Calculated properties

Formula  Space group  System  Functional  Remark  Total magnetic moment per atom [μB/atom]  measured
LiCrPBr  P3m1  +1.5% biaxial strain in the (0001) plane  PBEsol  -  0.75  -
manganese selenide (MnSe)  P63/mmc, no. 194  -  PBEsol  not the ground state  1.98  -
FeNiF4  Cmmm  -  PBE  -  0.40  -
CoPt2Al  P3m1  at 10 GPa  PBE  -  0.32  -
NiLa2GeO6  P4/mmm, no. 123  -  LDA  -  0.06  -
iron palladium (FePd)  R-3m, no. 166  under biaxial strain of -3% in the (10-10) plane  LDA  -  1.59  unstrained FePd (disordered fcc, Fm-3m): saturation moment per atom 1.5 μB (298 K, atomically disordered)
Re2SSe2Te  P3m1, no. 156  -  LDA  -  0.00  -
Ti4CrC5  R-3m  -1.5% biaxial strain in the (0001) plane  LDA  -  0.01  -
SnMn2CoO6  R3, no. 146  -  AM05  -  0.90  -
cobalt carbonate (CoCO3)  R-3c, no. 167  using the MnCO3 cell parameters  B3LYP  -  0.00  -
K4SbNiO5  Cm, no. 8  -  PBE+U  -  0.27  -
MoWCr2N4  Pmm2, no. 25  under biaxial strain of -0.75% in the (001) plane  PBE  -  0.27  -
Fe3CoPtNi  P4mm  +1% biaxial strain in the (001) plane, other dimensions held  revPBE  -  1.85  -
Cu2NiCoTi4  P4mm, no. 99  -  PBE  -  0.14  -
Co2Ru2MoTa  Imm2, no. 44  -  WC  -  0.13  -
W2Ni2Pb4O13  Imm2, no. 44  -  PBE+U  -  0.25  -
Ni9PtFe2  P4/mmm, no. 123  -  PBEsol  -  0.93  -
SnEuN2  P3m1, no. 156  +1.6% biaxial strain in (0001), no Poisson relaxation  r2SCAN  -  1.65  -
Sn2PbNi2O8  R-3m, no. 166  -  r2SCAN  -  0.00  -
SnNiCo  P3m1, no. 156  -  LDA  -  0.00  -
GeNi4O7  P63, no. 173  -  r2SCAN  -  0.00  -
CuAg3Co2  P2/m, no. 10  external pressure of 3 GPa  PBEsol  -  0.55  -
Ni2Cu3  R-3m  -  AM05  doubtful  0.05  -
yttrium orthoferrite (YFeO3)  Pm-3m, no. 221  -  PBE+U  -  0.98  -